Simulation summary

CaZrFe4Si4 [P4/mmm]; HSE; density of states within about 0.4 eV of the Fermi level: 0.285 states/eV per atom; spin polarisation near the Fermi level: -30.21 %; largest spin moment on one atom: 1.295 μB